Simulation summary

r2SCAN predicts that the coincidence interface of Ru(0001) with Ta-terminated WC-type TaN(0001) (periodic interface cell with 16:13 surface cells, 13.9° between the lattices, TaN strain 2.2% × 2.2%) (remark: this method missed its lab check; an idealized interface) has a Wad of 5.61 J/m2.

r2SCAN predicts that the CsCl-type RuAl(110) / C11b WSi2(110) junction (listed from the bottom up, matched at 11:8 surface cells, strained by up to 2.1%, each crystal's close-packed rows turned from the last one's by 13°) (remark: this method missed its lab check; an idealized interface; it has moments that may be an artifact) has a work of adhesion of WSi2 on RuAl of 3.84 J/m2.

r2SCAN+rVV10 predicts that the Al-terminated θ-CuAl2(110) / one sheet of h-BN / Al-terminated θ-CuAl2(110) junction (listed from the bottom up, matched at 1:4:1 surface cells, strained by up to 2.2%, each crystal's close-packed rows turned from the last one's by 28° then 28°, taking the sheet's zigzag rows) (remark: the same calculation in r2SCAN missed its lab check; an idealized interface) has a work of adhesion (between the h-BN and the upper CuAl2) of 0.42 J/m².

RPBE predicts that the Al-terminated θ-CuAl2(110) / 1 atomic plane of rock-salt TiN(001) / Al-terminated θ-CuAl2(110) junction (listed from the bottom up, matched at 5:12:5 surface cells, strained by up to 2.8%, each crystal's close-packed rows turned from the last one's by 16° then 16°) (remark: the same calculation in r2SCAN missed its lab check; an idealized interface) has a work of adhesion between TiN and upper CuAl2 of 0.90 J/m2.